Calculated properties

B2AsSb (R3m), +1.5% biaxial strain in the (11-20) plane by PET-MAD-S 1.6 (machine-learned potential) -> energy difference ΔE with respect to the unstrained lattice 6.229 meV atom⁻¹, avg. in-plane stress (+ = tension) 4.094 GPa
trigonal Al2PAs (P3m1), +2.4% biaxial strain in the (11-20) plane, other dimensions held by PET-OMat-S+D3(BJ) (machine-learned potential) -> energy difference ΔE with respect to the unstrained lattice 14.20 meV atom⁻¹, avg. in-plane stress (+ = tension) 4.231 GPa
rock-salt BaSe (Fm-3m), +2% biaxial strain in the (001) plane, other dimensions held by SCAN -> energy difference ΔE with respect to the unstrained lattice 7.873 meV atom⁻¹, avg. in-plane stress (+ = tension) 1.812 GPa
zinc-blende GaAs (F-43m), +1.2% uniaxial strain along [110] by GFN1-xTB (tight binding) -> energy difference ΔE with respect to the unstrained lattice 0.815 meV atom⁻¹, uniaxial normal stress (compression negative) 0.895 GPa
InN, +0.5% uniaxial strain along [0001] by GFN1-xTB (tight binding) -> energy difference ΔE with respect to the unstrained lattice 0.133 meV atom⁻¹, uniaxial normal stress (compression negative) 0.486 GPa
rhombohedral GaBP2 (R3m), +1.8% shear strain between [0001] and [1-100] by DFT-LDA -> energy difference ΔE with respect to the unstrained lattice 1.175 meV atom⁻¹, shear stress σs 1.355 GPa
β-cristobalite SiO2 (I-42d), -4.5% biaxial strain in the (110) plane, other dimensions held by DFT (r2SCAN) -> energy difference ΔE with respect to the unstrained lattice 18.95 meV atom⁻¹, avg. in-plane stress (+ = tension) -4.320 GPa
tetragonal ZnMgO2 (P4/mmm), +2.4% biaxial strain in the (110) plane by DFT-LDA -> energy difference ΔE with respect to the unstrained lattice 9.364 meV atom⁻¹, avg. in-plane stress (+ = tension) 6.283 GPa